Calculated properties

| Formula | System | Theory | Remark | Result |
|---|---|---|---|---|
| added B atom in a-Ti42Si8N50 | relaxation started from the biggest holes in the network, averaged over sites | r2SCAN meta-GGA | this method missed its lab check; a learned potential made the glass; other atoms move most in some hops; some hops don't start from their lowest state; single hops understate the barrier to diffusion | lowest single-hop migration barrier 1.33 eV; E_sol(TS) of the lowest-barrier hop, ref. bulk B 1.57 eV |
| added Zn atom in a-Ru46W28N26 | relaxation started from the biggest holes in the network, averaged over sites | r2SCAN meta-GGA | this method missed its lab check; a learned potential made the glass; the glass settled further at some sites; single hops understate the barrier to diffusion | lowest single-hop migration barrier 1.35 eV |
| added Ga atom in a-W2C | relaxation started from the biggest holes in the network, averaged over sites | RPBE on r²SCAN geometries | the same calculation in r2SCAN missed its lab check; a learned potential made the glass; other atoms move most in some hops; single hops understate the barrier to diffusion | lowest single-hop migration barrier 2.22 eV |